Computed values

Compound & Symmetry & System & Functional & Remark & Result \\
\hline
Tb2C3N6 & C2/m & - & r2SCAN & 4f levels left out & computed band gap 2.80 eV \\
AgMg2Sr & Cmcm & - & r2SCAN & - & volume 27.1 Å³ per atom \\
Zr3S4(201) surface & Cmmm & - & the study of adsorption in HSE06+D4 (starting from r2SCAN's structures) & - & adsorption energy of H by HSE06+D4 -0.13 eV; adsorption energy of OH by HSE06+D4 -1.42 eV; adsorption energy of H less that of OH by HSE06+D4 1.28 eV \\
Zn2MgSe3 & Cc & - & the study of doping limits (r2SCAN+rVV10, against HSE06's band edges) & - & n-type doping limit below the conduction-band bottom -0.001 eV; p-type doping limit above the valence-band top -0.18 eV \\
ZrNa2Te3 & C2/m & - & HSE06 & - & computed band gap 1.34 eV \\
NiLi2O3 & C2/m & - & r2SCAN+U+rVV10 & - & electrons' least distance to the next band, among the states near their edge 0.06 eV; electron mass in the lightest direction 1.17 mₑ; electron mass in the heaviest direction 3.62 mₑ; distance from the electrons' edge to the other spin's 0.00 eV; electrons' distance to the next band at their edge 0.42 eV; holes' least distance to the next band, among the states near their edge 0.11 eV \\
HgCd5O6 & C2/m & - & r2SCAN & - & net magnetic moment 0.00 μB per atom \\
MgBeSe2 & I-42d & neutral Mg vacancy, Mg-rich & r2SCAN+rVV10 & - & formation energy 5.18 eV \\
BeAg2SiS4(100) surface & I-4 & - & r2SCAN & - & surface energy 0.61 J/m² \\
Pb11Cs12SiBr24Cl12 & P1 & - & r2SCAN & - & shear modulus 7 GPa; Young's modulus 18 GPa \\
Pd2BaS4 & P21/m & neutral missing Pd atom (V_{Pd}) & r2SCAN+rVV10 & - & change of the net moment by a vacancy 0.00 μB \\
BiGaO4 & Cmmm & - & r2SCAN, from the elastic constants & - & longitudinal sound speed of a polycrystal 6.00 km/s; shear sound speed of a polycrystal 3.20 km/s; Debye temperature from the elastic constants 451 K \\